DFT-r2SCAN gives monoclinic thorium zirconium nitride (ThZr5N5) (space group C2/m) a magnetic moment of 0.0 μB per atom.
DFT-r2SCAN gives monoclinic lutetium hafnate (space group C2/m) a magnetic moment of 0.0 μB per atom.